Calculated properties

We ran r2SCAN meta-GGA on Mg₂Ru₃In (space group Cmmm) and found that its average volume per atom is 15.5 A^3/atom. When ScInN2 (space group R-3m) is calculated with DFT (PBEsol), the orientationally averaged refractive index in the long-wavelength limit is 3.010 and the optical birefringence (extraordinary minus ordinary) is -0.090. When Y₂PtTe (space group R3̄m) is calculated with r²SCAN+SOC, the electronic density of states near the Fermi level (within about 0.2 eV) is 0.488 states/eV per atom and the mean Fermi speed is 2.835 10⁵ m/s. When Sc₃GaN (space group P6₃/mmc) is calculated with HSE12s, the calculated E_gap is 0.00 eV. We ran r2SCAN meta-GGA on RbPSSe₂ (space group Immm) (remark: without LO-TO splitting) and found that its top zone-centre optical mode is 519 1/cm. We ran PET-OMAD-S (machine-learned potential) on Y₃ZrSn₂ (space group P4̄m2) (remark: without LO-TO splitting) and found that its top zone-centre optical mode is 196 1/cm. When Pb₃CdSe₂Te₂ (space group R3̄m) is calculated with AM05, the calculated smallest direct gap is 0.743 eV. We ran LAK on Ag₂In₂Se₃S (space group Pm) (+1% uniaxial strain along [010]) and found that its calculated E_gap is 0.00 eV.